Computed values

compound	symmetry	case	theory	E_vac − EF [eV]
ZrZn₃	P6₃/mmc	(21-30) surface	DFT (r2SCAN)	4.4
ScHfOs2	Fm-3m	(331) surface	DFT (r2SCAN)	4.0